Mo4SrBa3O16 [P1, triclinic], +0.75% (010) biaxial strain; r2SCAN meta-GGA (remark: doubtful); electron effective mass: 2.51 mₑ
ScYN2 [P4/mmm, tetragonal]; LAK (remark: doubtful); electron effective mass: 0.27 mₑ
Sn2S3Se [Cm, monoclinic]; r2SCAN+rVV10 (remark: doubtful); electron effective mass: 0.37 mₑ
Sr2ZrPbO6 [P4/mmm]; WC; electron effective mass: 0.29 mₑ